Simulation summary

MgLaAu4Zn2 (R-3m, No. 166), (10-10) slab, slab thickness = 6.4 Å / GGA-PBEsol / specific surface energy 1.1 J/m2
(001) monoclinic Pt$_2$Pd$_8$Sn surface (C2/m), 11.9-Å-thick slab / r2SCAN+rVV10 / specific surface energy 2.4 J/m2
(101) tetragonal sodium alanate surface, 9.0-Å-thick slab / DFT-LDA / IP 5.7 eV
monoclinic TiSnPt$_2$S$_8$ (P2/m), neutral tin-on-sulfur antisite defect (site 4 of 4), 24-site supercell / PBE0 (remark: doubtful) / total spin magnetic moment of the cell 0.500 μ_B / maximum local spin moment 0.419 μ_B
(110) tetragonal Pt$_5$Pd$_3$ surface (P4/mmm), 9.8-Å-thick slab / optB88-vdW (remark: doubtful: it includes the strain energy of another functional's geometry) / specific surface energy 2.0 J/m2
rhombohedral SnGe$_8$Si (R3m), indium-on-germanium substitution (site 4 of 8), site fraction 1/24 / vdW-DF3-opt2 / density of states N(E) averaged over approximately E$_F$ ± 0.4 eV 0.130 states/eV per atom
ilmenite cadmium metastannate (R$\bar{3}$), scandium-on-tin substitution, site fraction 1/8 / r2SCAN+D3(BJ)-ATM / total spin magnetic moment of the cell 1 μ_B / maximum local spin moment 0.118 μ_B
monoclinic Bi$_2$Se$_3$O$_{10}$ (C2/c), tellurium-on-bismuth substitution, site fraction 1/4 / LAK / total spin magnetic moment of the cell 1 μ_B / maximum local spin moment 0.454 μ_B